Computed values

At the HSE06+D3(BJ) level, a sheet of Nb2CSSe [P3m1] (layer count 3) shows a calculated band gap of 0.00 eV.
At the r²SCAN+SOC level, LaYAgZn [P4mm] shows a density of states within about 0.4 eV of the Fermi level of 0.857 states/eV per atom.
At the CAM-B3LYP level, Sn5Ge11 [Pm] (remark: doubtful: the cell isn't fully relaxed) shows a calculated widest gap near the Fermi level of 0.832 eV and a calculated gap between filled and empty levels of 0.832 eV.
At the HISS level, a neutral Zn interstitial in Zr4ZnO2 [P21/m] (28-atom cell) shows a density of states within about 0.4 eV of the Fermi level of 0.370 states/eV per atom.